DFT results

(10-10)-oriented InCu3Au2 surface [No. 189], 17.0 Å film by HSE03 => calculated E_gap 0.0 eV